DFT results

At the transition-state theory on HSE06-D3(BJ)//r²SCAN+rVV10 level, the etch step (*Si)2(*SiH)Si(OH) + HF(g) → (*Si)(*SiH)SiF(OH) + *SiH (HF breaking the Si-Si back bond) on Si(100)-(2×1):H with one H per dimer atom (lateral cell size: 1.18 nm²) (remark: r2SCAN+rVV10 missed its lab check on barriers; a lower path may exist) shows a log10 of the forward rate per vacant site (s⁻¹) from the gas at a reactant partial pressure of 1 Torr and 25 °C of -21.4, a log10 of the forward rate per vacant site (s⁻¹) from the gas at a reactant partial pressure of 1 Torr and 250 °C of -11.1, a log10 of the forward rate per vacant site (s⁻¹) from the gas at a reactant partial pressure of 1 Torr and 600 °C of -5.6, a decadic logarithm of the barrier-crossing rate constant in s⁻¹ from the adsorbed state at 25 °C of -19.1, a decadic logarithm of the barrier-crossing rate constant in s⁻¹ from the adsorbed state at 250 °C of -5.7 and a decadic logarithm of the barrier-crossing rate constant in s⁻¹ from the adsorbed state at 600 °C of 1.5.

According to r²SCAN+rVV10, EtOH adsorbed on amorphous HfO2 with 6.7 F per nm² (non-dissociative adsorption, θ = 0.84 nm⁻²) (remark: one small patch, and a learned potential made the glass; the surface is metastable, as it has a lower form; a bond of the surface opens) has a deformation energy of the surface of 0.34 eV, an E<sub>def</sub>(adsorbate) of 0.06 eV, an interaction energy (E<sub>int</sub>) of the distorted fragments, adsorbate and surface of -2.01 eV and a non-local van der Waals contribution to the adsorption energy of -0.23 eV.

According to ωB97M-V//r²SCAN+rVV10, Ga(NEt2)3 adsorbed on α-cristobalite SiO2(101) with 4.9 single silanols per nm² (coverage 0.61 per nm², reacted: GaC12H31N3 (with H from the surface, on O)) (remark: the same calculation in r2SCAN+rVV10 missed its lab check; counts from the monomer, though the vapour can be largely dimers; other products may be lower) has an energy change on reactive adsorption of the gas-phase molecule (negative if exothermic) of -2.76 eV.

At the r²SCAN + defect scattering theory level, Hf on Si's site in CoSi (P213) (remark: not checked against measurements; only the initial slope, as a whole at.% may add far less) shows a residual resistivity per atomic percent in the dilute limit of 150 μΩ cm per at.%.

According to HSE06 on r²SCAN geometries, an O atom (bonded to 3 Ga and 1 Zn at 1.91 to 2.12 Å) in InGaZnO<sub>4</sub> quenched into the amorphous state at 270 K ps⁻¹ (quenched sample no. 8, free of defects) (remark: such values missed their lab check; a learned potential made the glass) has an electric quadrupole coupling constant C_Q of the O-17 nucleus of -3.35 MHz.

According to PBE0-D3(BJ)//ωB97X-D3(BJ), the gas-phase dissociation HfF3(NMe2) → HfF2(NMe2) + F (remark: not checked against measurements) has a 0 K bond dissociation energy of 6.70 eV.

According to r²SCAN+rVV10//rev-vdW-DF2, the elementary step SiH<sub>2</sub>OC(CF<sub>3</sub>)(CHC(CF<sub>3</sub>)(O))* → SiH<sub>2</sub>* + hfac* over Ru(0001) (hfac: hexafluoroacetylacetonate) (remark: not checked against measurements) has a reaction energy E<sub>rxn</sub>, non-interacting separate adsorbates of -0.12 eV.

According to r²SCAN, Li<sub>2</sub>La<sub>2</sub>Ge<sub>3</sub> (Cmcm) (r2SCAN-relaxed structure, a < c < b) has a ρ₀λ product along a (constant mean free path approximation) of 59.3 ×10⁻¹⁶ Ω m², a ρ₀λ product along b (constant mean free path approximation) of 167 ×10⁻¹⁶ Ω m², a product of bulk resistivity and electron mean free path for current along c, with constant mean free path of 57.3 ×10⁻¹⁶ Ω m² and a ρλ product (constant mean free path, from the direction-averaged conductivity) of 74.4 ×10⁻¹⁶ Ω m².

According to RPA@PBEsol//r²SCAN+rVV10, SiCl<sub>4</sub> on amorphous Si<sub>3</sub>N<sub>4</sub> with fluorine at 4.3 per nm² and NH at 4.3 per nm² (non-dissociative adsorption, θ = 0.86 nm⁻²) (remark: not checked against measurements; one small patch, and a learned potential made the glass; the surface is metastable, as it has a lower form) has an E<sub>ads</sub> (negative for stable adsorption) of -0.33 eV.

According to ωB97M-V//PBE0-D3(BJ), the gas-phase reaction SiH2 → SiH + H has an enthalpy of bond dissociation at 298 K of 324.1 kJ mol⁻¹, a Δ<sub>r</sub>G (298 K, 1 bar) of 293 kJ mol⁻¹, a Δ<sub>r</sub>G (500 K, 1 bar) of 271 kJ mol⁻¹ and a Δ<sub>r</sub>G (700 K, 1 bar) of 248 kJ mol⁻¹.

At the r²SCAN+rVV10 level, ethanol adsorbed on H/O/TiN(111) with a full O layer on the next-layer N sites and an H:O ratio of 1:3, H sitting on O (0.93 nm² periodic slab model) (remark: not checked against measurements) shows a molecular adsorption energy (negative if bound) of -0.79 eV.

At the HSE06 level, the Li<sub>In</sub> defect in bixbyite In<sub>2</sub>O<sub>3</sub> (Ia-3) (charge -1, spin 1/2, on the In site with 6 O at a mean 2.19 Å, about C1 symmetry, nucleus: In with 6 O at 2.13 to 2.28 Å, 4.77 Å from the atom with the most spin) (remark: this charge is never the stable one; the isotropic part lacks core polarization) shows an isotropic part of the ¹¹⁵In hyperfine interaction of -35.6 MHz and a b(¹¹⁵In) (A∥ = a + 2b) of 1.52 MHz.

At the ωB97X-D3(BJ) level, the product-side complex in the gas-phase protolytic ligand exchange CuCl + HI → CuI + HCl (singlet state) shows a r(H–Cl) for the bond made in the reaction of 1.29 angstrom and a hydrogen-chlorine bond order from Mayer analysis for the bond that the reaction forms of 0.95.

According to r²SCAN+rVV10, wz-Al<sub>0.75</sub>Sc<sub>0.25</sub>N with a cation-site B concentration of 12.5% (zero external stress, random alloy modelled by one Al<sub>30</sub>Sc<sub>12</sub>B<sub>6</sub>N<sub>48</sub> SQS) has an average Bader charge per Al atom of 2.49 e, an average Bader charge per B atom of 2.25 e, an average Bader charge per Sc atom of 1.89 e and an average Bader charge per N atom of -2.31 e.

According to PBE0-D4//rev-vdW-DF2, gaseous Cu4(C3F5O2)4 in the saturated vapor over solid Cu4(C3F5O2)4 (C3F5O2 has SMILES O=C([O-])C(F)(F)C(F)(F)F) (molecular solid, space group P-1, 2 f.u. per primitive cell, ordered approximation to the disordered crystal) (remark: the same calculation in rev-vdW-DF2 missed its lab check on differences between like compounds; melting and decomposition are ignored; this method overstates metal-organics' vapor pressures, on average over tenfold; the crystal's bond lengths may be wrong, to judge by measurements; a very soft mode may overstate the entropy and pressure) has a vapor mole fraction y<sub>i</sub> at P<sub>sat</sub> = 1 Torr of 1.

At the r²SCAN+rVV10 level, HCl/GaN(10-10) (4.1 molecules nm⁻² adsorbed on the clean surface) (in-plane supercell area: 0.99 nm2) (remark: from a provisional projection) shows an average Ga-N back-bond ICOHP before surface modification (bonds that stay intact, surface Ga that receives 1 added Cl) of -6.69 eV and a final-state average ICOHP of the unbroken back bonds to N of surface Ga atoms having 1 added Cl neighbours of -5.52 eV.

At the r²SCAN+rVV10 level, the band of the rock of NH2 bonded to Al (mixed with the wag of NH2 bonded to Al; bend of NH bonded to Al and Hf; the lower in wavenumber of 2 such; one mode per cell) at the reacting site after the step N-H* + Hf(NMe2)4 → N-Hf(NMe2)3* + HNMe2 on AlN(10-10) with 1 ML NH<sub>2</sub> atop surface Al and 1 ML H atop surface N (one per site) (slab model with a cell area of 0.9 nm²) (remark: noisy force constants; the product may have lower forms; less sure, as it couples to atoms that were held) shows an ω<sub>harm</sub> of 658 1/cm.

According to LAK on r²SCAN geometries, an O atom (bonded to 1 Ga and 3 Zn at 1.88 to 2.11 Å) in a-In–Ga–Zn–O with cation ratio In:Ga:Zn = 2:3:1 (quenched sample no. 1, free of defects) (remark: such values missed their lab check; a learned potential made the glass) has an electric quadrupole coupling constant C_Q of the O-17 nucleus of -1.99 MHz.

At the r²SCAN+rVV10 level, Y,Nb co-doped antipolar orthorhombic Pbca ZrO<sub>2</sub> with 6.25% Y and 6.25% Nb on the cation sites (epitaxially strained to the (001) plane of the polar phase at -2% biaxial strain, in its own lowest-energy orientation, single Zr<sub>28</sub>Y<sub>2</sub>Nb<sub>2</sub>O<sub>64</sub> SQS) shows an ECN(Y) of 6.8, an average bond length l<sub>av</sub> of Y of 2.267 angstrom, an ECN(Zr) of 6.8, an average bond length l<sub>av</sub> of Zr of 2.149 angstrom, an ECN(Nb) of 6.6 and an average bond length l<sub>av</sub> of Nb of 2.052 angstrom.

At the PBEsol level, Te-substituted ZrO<sub>2</sub> (monoclinic, P21/c) with a Te cation fraction of 6.25% (zero external stress, random alloy modelled by one Zr<sub>30</sub>Te<sub>2</sub>O<sub>64</sub> SQS) shows an average clamped static dielectric constant of 21.9, a lowest principal static dielectric constant at constant strain of 18.4, an ε<sub>2</sub>^S (static, ε<sub>1</sub>^S ≤ ε<sub>2</sub>^S ≤ ε<sub>3</sub>^S, principal values) of 23.2 and a highest principal component of the static clamped-strain permittivity of 24.0.

According to rev-vdW-DF2, adsorbed BC on Rh(211) (remark: this method missed its lab check) has an energy of formation from BH<sub>3</sub>(g), CH<sub>4</sub>(g) and H<sub>2</sub>(g) of -0.43 eV.

According to RPBE, a single Mo adatom on the Co_0.75Sb_0.25 top layer of Co(0001) (remark: the added element's arrangement is assumed) has a shortest distance to an Co atom at the transition state of the lowest-barrier hop of 2.14 angstrom, a saddle-point height over the outermost atom of the clean surface, lowest-energy hopping path of 0.78 angstrom, a q<sub>Bader</sub>(TS), lowest-barrier hop of 0.37 e and an absolute Hirshfeld spin moment of the adatom at the saddle point of the easiest hop of 0.82 μB.

According to r²SCAN+rVV10, the anatase polymorph of TiO<sub>2</sub> with 1 O-site vacancy and substitution of 1 Ti by Ba per 12 formula units (lowest in energy of the arrangements tried, cell shape and volume relaxed, space group P1, parent anatase cell axes with a ≤ b) (remark: not checked against measurements; the anatase cell is partly reconstructed; includes local shifts around the defects) has an average polar displacement of Ti along a of 0.054 angstrom, a site-averaged Ti polar displacement δ<sub>b</sub> of 0.001 angstrom, an average polar shift of Ti in the c direction of 0.041 angstrom and a polarization estimated from nominal ionic charges of 14.9 μC cm⁻².

According to RPBE on r²SCAN+rVV10 geometries, one Al atom on free-standing monolayer h-BN with a four-atom hole (one N and its three neighbours) whose 6 rim atoms each carry one H (remark: the same calculation in r2SCAN+rVV10 missed its lab check) has a binding energy at the most stable site, relative to the free atom (positive = bound) of 0.12 eV, a relative energy of the permeation transition state (reference: isolated atom) of 1.01 eV, an energy at the most stable site relative to an adatom on the pristine sheet of -0.16 eV and a transition-state energy for passing through the sheet, relative to an adatom on the pristine sheet of 0.97 eV.

At the harmonic transition-state theory on RPBE//rev-vdW-DF2 level, HCl* dissociation to Cl* and H* on the Al-terminated RuAl(100) surface (remark: no saddle was found on the path) shows a log10 of the forward rate coefficient in s⁻¹ at 200 °C of 12.6, a log10 of the forward rate coefficient in s⁻¹ at 300 °C of 12.9, a log10 of the forward rate coefficient in s⁻¹ at 400 °C of 13.1, a log10 k<sub>b</sub> (s⁻¹ per site, unit coverages) at 300 °C of -2.3 and a log10 of the reaction probability per incident gas molecule at 300 °C of -1.0.

According to RPBE//rev-vdW-DF2, the elementary step CH<sub>3</sub>NCH* + * → CH<sub>3</sub>NC* + H* on Mo(321) has an E<sub>a</sub> from the adsorbed reactant of 0.58 eV.

According to ωB97M-V//r²SCAN+rVV10, the reaction Mg* + 2 F* → Mg vacancy + MgF2(g) at a top Mg atom (originally bonded to 5 F) on MgF2(110) (1.58 nm² cell) (remark: not checked against measurements) has an etch product desorption energy of 5.95 eV.

At the dielectric-dependent range-separated hybrid r²SCAN level, Au_Mo in free-standing monolayer 2H-MoTe<sub>2</sub> (remark: the defect holds the carrier little better than the perfect sheet does; such values missed their lab check) shows a (-/2-) thermodynamic transition level above the valence band edge of 1.84 eV, a (-/2-) thermodynamic transition level below the conduction band edge of 0.06 eV and an ε(-1/-2) vs. vacuum of -3.56 eV.

At the PBE0-D3(BJ)//ωB97X-D3(BJ) level, the gas-phase dissociative ionization e⁻ + GeCl(OMe) → GeCl + OCH3⁺ (rearranged) + 2 e⁻ (remark: not checked against measurements) shows a thermochemical threshold E<sub>th</sub>(0 K) of 11.11 eV.

According to r²SCAN+rVV10, wz-GaN with a cation-site Lu concentration of 50% (stress-free, one Ga<sub>24</sub>Lu<sub>24</sub>N<sub>48</sub> SQS, most favourable unconstrained ferroelectric reversal path identified in a cell of 48 f.u.) (remark: not checked against measurements) has a switching barrier E<sub>b</sub> of 57.0 meV per formula unit.

According to LAK, AlB2-type NbB<sub>2</sub> (P6/mmm) (relaxed using the r2SCAN functional) has an average Fermi velocity of 9.29 ×10⁵ m/s.

According to HISS, the Ca<sub>Si</sub> defect in 4H-SiC (quasi-cubic Si site, spin moment 2 μB in charge state 0 and 1 μB in charge state -1) (remark: the spin is unsure; such values missed their lab check) has a vertical PL energy, conduction band electron captured by the defect at q = 0 of 1.79 eV, a vertical excitation energy from the defect level to the CBM, initial charge state -1 of 2.80 eV, a vertical emission energy for radiative hole capture at charge state -1 of 0.89 eV and a vertical absorption energy for exciting a valence band electron to the defect at charge 0 of 1.89 eV.